First-principles data

| Formula | Space group | System | Theory | Net spin on all the Be atoms [electrons] | Net spin on all the Fe atoms [electrons] | Net spin on all the Ga atoms [electrons] | Net spin on all the O atoms [electrons] |
|---|---|---|---|---|---|---|---|
| beta-Ga2O3 | C2/m | Be on Ga's site next to Fe on Ga's site, charge -1, spin 5/2, on the Ga site with 4 O at a mean 1.84 Å and the Ga site with 6 O at a mean 2.00 Å, about C1 symmetry | DD-PBE0 on HSE06 geometries | 0.01 | 4.30 | 0.03 | 0.67 |